r²SCAN run on amorphous InGaZnO4 (cooled at 3 K/ps), In atom (with a share of the trapped electrons; neighbours O at 2.09, 2.18, 2.23 and 2.28 Å; nearest metal Zn at 2.81 Å; 1.86 Å from the defect) at an O vacancy (charge 0; the missing O was bonded to 2 In and 1 Zn; nearest metals Zn at 1.6 Å, In at 1.9 Å, In at 1.9 Å, Ga at 3.3 Å and Zn at 3.6 Å) (remark: not checked against measurements; a learned potential made the glass; with the core hole its sign may differ) finished: initial-state In 1s core-level binding energy shift relative to the In average in the defect-free film = 0.49 eV, defect-induced initial-state shift in the In 1s binding energy of the same atom = 0.50 eV
r²SCAN run on a-In-Ga-O (cation ratio In:Ga = 3:1), In atom (bonded to 5 O; 3.82 Å from the defect) at interstitial H (charge -1; as H on metal; nearest metals Ga at 1.7 Å, In at 1.7 Å, Ga at 2.6 Å, In at 2.9 Å and In at 3.4 Å) (remark: not checked against measurements; a learned potential made the glass; usually not the lowest form at this charge; includes a lasting rearrangement of the glass; without the cell's charged background, about 0.2 eV higher per unit of positive charge; with the core hole its sign may differ) finished: initial-state In 1s core-level binding energy shift relative to the In average in the defect-free film = 0.21 eV, defect-induced initial-state shift in the In 1s binding energy of the same atom = 0.02 eV
r²SCAN run on amorphous phase of In-Ga-Zn-O with 4:2:3 cation stoichiometry, In atom (with a share of the trapped electrons; neighbours O at 2.17, 2.21 and 2.27 Å; nearest metal In at 2.89 Å; 3.73 Å from the defect) at interstitial H (charge -1; as a hydroxyl; nearest metals Zn at 2.4 Å, Zn at 2.4 Å, Ga at 2.5 Å, Zn at 2.6 Å and Ga at 2.8 Å) (remark: not checked against measurements; a learned potential made the glass; it may ionize in a larger cell; metals trap two of the electrons, and in HSE06 such forms are almost never as stable as charge +1; without the cell's charged background, about 0.2 eV higher per unit of positive charge; with the core hole its sign may differ) finished: initial-state In 1s core-level binding energy shift relative to the In average in the defect-free film = 0.56 eV, defect-induced initial-state shift in the In 1s binding energy of the same atom = 0.01 eV
r²SCAN run on amorphous In-Ga-Zn oxide (In:Ga:Zn = 3:1:1), In atom (bonded to 5 O; 3.81 Å from the defect) at an O vacancy (charge +2; the missing O was bonded to 2 In, 1 Ga and 1 Zn; nearest metals Zn at 2.1 Å, In at 2.4 Å, Ga at 2.5 Å, In at 2.7 Å and Zn at 3.3 Å) (remark: not checked against measurements; a learned potential made the glass; includes a lasting rearrangement of the glass; without the cell's charged background, about 0.2 eV higher per unit of positive charge; with the core hole its sign may differ) finished: initial-state In 1s core-level binding energy shift relative to the In average in the defect-free film = 0.01 eV, defect-induced initial-state shift in the In 1s binding energy of the same atom = 0.04 eV
r²SCAN run on amorphous phase of In-Ga-Zn-O with 10:1:1 cation stoichiometry, In atom (bonded to 6 O; 3.72 Å from the defect) at interstitial H (charge +1; as a hydroxyl; nearest metals In at 2.6 Å, In at 2.6 Å, Ga at 2.7 Å, In at 3.1 Å and Zn at 3.2 Å) (remark: not checked against measurements; a learned potential made the glass; without the cell's charged background, about 0.2 eV higher per unit of positive charge; with the core hole its sign may differ) finished: initial-state In 1s core-level binding energy shift relative to the In average in the defect-free film = -0.15 eV, defect-induced initial-state shift in the In 1s binding energy of the same atom = -0.01 eV
r²SCAN run on amorphous In-Ga oxide (In:Ga = 1:2), In atom (neighbours O at 2.11, 2.15, 2.20, 2.31 and 2.63 Å; H at 1.75 Å; nearest metal Ga at 3.10 Å; 1.75 Å from the defect) at interstitial H (charge -1; as H on metal; nearest metals In at 1.8 Å, In at 2.0 Å, Ga at 2.8 Å, In at 3.0 Å and In at 3.6 Å) (remark: not checked against measurements; a learned potential made the glass; usually not the lowest form at this charge; includes a lasting rearrangement of the glass; without the cell's charged background, about 0.2 eV higher per unit of positive charge; with the core hole its sign may differ) finished: initial-state In 1s core-level binding energy shift relative to the In average in the defect-free film = 0.18 eV, defect-induced initial-state shift in the In 1s binding energy of the same atom = -0.19 eV
r²SCAN run on amorphous phase of In-Ga-Zn-O with 3:1:2 cation stoichiometry, In atom (bonded to 5 O; 3.44 Å from the defect) at interstitial H (charge +1; as a hydroxyl; nearest metals Zn at 2.5 Å, In at 2.7 Å, Ga at 2.8 Å, Ga at 3.0 Å and In at 3.1 Å) (remark: not checked against measurements; a learned potential made the glass; the structure isn't a minimum in HSE06; without the cell's charged background, about 0.2 eV higher per unit of positive charge; with the core hole its sign may differ) finished: initial-state In 1s core-level binding energy shift relative to the In average in the defect-free film = -0.04 eV, defect-induced initial-state shift in the In 1s binding energy of the same atom = 0.04 eV
r²SCAN run on amorphous phase of In-Ga-Zn-O with 5:1:3 cation stoichiometry, In atom (bonded to 6 O; 3.88 Å from the defect) at an O vacancy (charge +2; the missing O was bonded to 2 In and 1 Zn; nearest metals Zn at 2.2 Å, In at 2.3 Å, In at 2.7 Å, Zn at 3.2 Å and In at 3.3 Å) (remark: not checked against measurements; a learned potential made the glass; without the cell's charged background, about 0.2 eV higher per unit of positive charge; with the core hole its sign may differ) finished: initial-state In 1s core-level binding energy shift relative to the In average in the defect-free film = -0.14 eV, defect-induced initial-state shift in the In 1s binding energy of the same atom = 0.02 eV
r²SCAN run on In₂O₃ in the amorphous phase, In atom (bonded to 5 O; 2.92 Å from the defect) at an O vacancy holding one H (charge -1; as H on metal; the missing O was bonded to 3 In; nearest metals In at 1.8 Å, In at 1.9 Å, In at 2.2 Å, In at 3.5 Å and In at 3.5 Å) (remark: not checked against measurements; a learned potential made the glass; it may ionize in a larger cell; metals trap two of the electrons, and in HSE06 such forms are almost never as stable as charge +1; without the cell's charged background, about 0.2 eV higher per unit of positive charge; with the core hole its sign may differ) finished: initial-state In 1s core-level binding energy shift relative to the In average in the defect-free film = 0.14 eV, defect-induced initial-state shift in the In 1s binding energy of the same atom = 0.06 eV
r²SCAN run on a-In-Zn-O (cation ratio In:Zn = 1:1), In atom (bonded to 5 O; 3.76 Å from the defect) at an O vacancy (charge +2; the missing O was bonded to 4 In; nearest metals In at 2.1 Å, In at 2.3 Å, In at 2.3 Å, In at 2.6 Å and Zn at 3.0 Å) (remark: not checked against measurements; a learned potential made the glass; without the cell's charged background, about 0.2 eV higher per unit of positive charge; with the core hole its sign may differ) finished: initial-state In 1s core-level binding energy shift relative to the In average in the defect-free film = 0.38 eV, defect-induced initial-state shift in the In 1s binding energy of the same atom = -0.13 eV
r²SCAN run on amorphous phase of In-Ga-Zn-O with 2:1:1 cation stoichiometry, In atom (bonded to 5 O and 1 H; to 6 O without the defect; 2.05 Å from the defect) at an O vacancy holding one H (charge -1; as H on metal; the missing O was bonded to 4 In; nearest metals In at 1.9 Å, In at 2.4 Å, In at 2.7 Å, In at 2.9 Å and In at 3.5 Å) (remark: not checked against measurements; a learned potential made the glass; it may ionize in a larger cell; metals trap two of the electrons, and in HSE06 such forms are almost never as stable as charge +1; without the cell's charged background, about 0.2 eV higher per unit of positive charge; with the core hole its sign may differ) finished: initial-state In 1s core-level binding energy shift relative to the In average in the defect-free film = 0.38 eV, defect-induced initial-state shift in the In 1s binding energy of the same atom = 0.20 eV
r²SCAN run on amorphous phase of In-Ga-Zn-O with 4:1:1 cation stoichiometry, In atom (bonded to 5 O; 3.90 Å from the defect) at an O vacancy (charge +2; the missing O was bonded to 3 In and 1 Zn; nearest metals In at 2.4 Å, In at 2.6 Å, Zn at 2.6 Å, In at 2.7 Å and In at 3.3 Å) (remark: not checked against measurements; a learned potential made the glass; without the cell's charged background, about 0.2 eV higher per unit of positive charge; with the core hole its sign may differ) finished: initial-state In 1s core-level binding energy shift relative to the In average in the defect-free film = 0.24 eV, defect-induced initial-state shift in the In 1s binding energy of the same atom = -0.08 eV